Within PBE, Cs3RbCl4 [Cmmm] is found to have a maximum distance from Cl to its first-shell neighbors of 4.259 Å. GaAl2P2Sb [Imm2] was studied in PBEsol (remark: doubtful), where its static relative permittivity equals 13.